Calculated properties

- Mn3GaN (manganese gallium nitride) in P4/mmm, #123: AM05 (remark: not the ground state) magnetic moment 0.0 μB per atom
- CoCuPd8 in Cmmm, #65: r²SCAN magnetic moment 0.5 μB per atom
- CuNiO2 in C2/m, #12: r2SCAN+SOC (remark: doubtful) magnetic moment 0.3 μB per atom
- BaRuAsO6 in P312: r2SCAN+rVV10 (remark: not the ground state) magnetic moment 0.3 μB per atom
- BaMnO6W in P312, #149, +1% [11-20] uniaxial strain: LAK magnetic moment 0.3 μB per atom
- CoFe3Pt2 in P4/mmm, #123: MGGAC magnetic moment 2.0 μB per atom
- TiAu5 in Cmmm: AM05 magnetic moment 0.1 μB per atom
- FeRbSe2 in C2/c, #15: r2SCAN+rVV10 magnetic moment 0.0 μB per atom
- Au4MnTi in C2/m, #12: GGA-PBEsol magnetic moment 0.7 μB per atom
- LaCoSi2 in Cmcm: GGA-PBEsol magnetic moment 0.1 μB per atom
- NiPd2Zn in Fm-3m, #225, at the lattice parameters of NiAu2Zn: optB88-vdW magnetic moment 0.2 μB per atom
- rhombohedral NiO3Pr: PBEsol+U magnetic moment 0.6 μB per atom